LDA run on ScVSi2 (010) surface [Pmc21], film 15.1 angstroms in thickness finished: work function = 3.42 eV
PBE run on trigonal Te (10-11) surface, film 9.6 angstroms in thickness finished: work function = 4.38 eV [measured: Te (P3121): work function = 4.8 eV (photoelectric)]
PBE run on cubic NbC (001) surface, film 13.4 angstroms in thickness finished: work function = 3.63 eV [measured: NbC (Fm-3m): work function = 3.8 eV]
PBE run on MoCrSiGe (001) surface [P21], film 4.8 angstroms in thickness finished: work function = 4.45 eV